Simulation summary

- Hf2TiN4 (space group Imma): r2SCAN meta-GGA E_form -1.74 eV atom⁻¹
- CrBiCs5O3 (space group P21/m): r2SCAN meta-GGA E_form -1.36 eV atom⁻¹
- Cu2MgAl2Te5 (space group Cm): r2SCAN meta-GGA E_form -0.49 eV atom⁻¹
- AuCuGd2Ge2 (space group Pmc21): r2SCAN meta-GGA E_form -0.80 eV atom⁻¹
- L12 PtMn3: DFT (PBE) E_form -0.20 eV atom⁻¹
- SnCuPd (space group P63/mmc): r2SCAN meta-GGA E_form -0.18 eV atom⁻¹
- copper germanide (space group Fm-3m): r2SCAN meta-GGA E_form 0.07 eV atom⁻¹
- Pb9Cs4 (space group I4mm): DFT (PBE) E_form -0.19 eV atom⁻¹
- SrCs4S3 (space group Cmc21): r2SCAN meta-GGA E_form -1.47 eV atom⁻¹
- Si2H6S (space group Pnn2): r²SCAN+rVV10 E_form -0.13 eV atom⁻¹
- Fe2BaRaO5 (space group Immm): r2SCAN meta-GGA E_form -2.21 eV atom⁻¹
- La2In3Sn3 (space group Pmmm): r2SCAN meta-GGA E_form -0.60 eV atom⁻¹
- Mo2VNbB4 (space group Amm2): r2SCAN meta-GGA E_form -0.70 eV atom⁻¹
- Th(CO3)(TeO3) (space group P21/c): r2SCAN meta-GGA E_form -2.24 eV atom⁻¹
- FeLiK2H6 (space group Fm-3m): r2SCAN meta-GGA E_form -0.20 eV atom⁻¹
- InMgBa (space group Pnma): DFT (PBE) E_form -0.33 eV atom⁻¹